Within r2SCAN, an O atom (bonded to 2 In, 1 Ga and 1 Zn; to 1 In, 1 Ga and 1 Zn without the defect; 2.97 Å from the defect) at interstitial H (charge -1; as a hydroxyl; nearest metals Ga at 2.4 Å, In at 2.5 Å, Zn at 2.6 Å, In at 2.7 Å and Zn at 2.7 Å) in a-InGaZnO₄ cooled at a rate of 270 × 10¹² K/s (remark: such values missed their lab check; a learned potential made the glass; it may ionize in a larger cell; metals trap two of the electrons, and in HSE06 such forms are almost never as stable as charge +1; includes a lasting rearrangement of the glass; the sign means little, as η is near 1) is found to have a ¹⁷O quadrupole coupling constant (C_Q) of 4.32 MHz and an EFG tensor asymmetry of 0.96.